Calculated properties

At the WC level, triclinic SrCaTi₄O₁₀ [P1] ((100) in-plane biaxial strain of -3%, no out-of-plane cell relaxation) shows an electron effective mass of 1.09 m₀.

At the LDA level, Cs2SiH6 [Fm-3m] (+2% uniaxial strain along [001], other dimensions held) shows a calculated minimum direct band gap of 2.620 eV.

According to PBEsol, MnRuSi4 [P4/mmm] (on the lattice of MnFeSi4) has an average nearest-neighbor distance ⟨dNN⟩ of 2.313 Å and a mean distance d_avg of the 8 nearest atoms from the Ru site of 2.433 Å.

At the PBEsol level, AlNi2Cu5 [C2/m] shows a V/N of 11 Å^3/atom.